DFT results

Ag4Hg2Si2Te5Se3 (space group P1) by r²SCANh+SOC -> energy of mixing ΔE<sub>mix</sub> (reference states: Ag<sub>2</sub>HgSiTe<sub>4</sub> and Ag<sub>2</sub>HgSiSe<sub>4</sub>, both in space group Pmn21) 9.031 meV/atom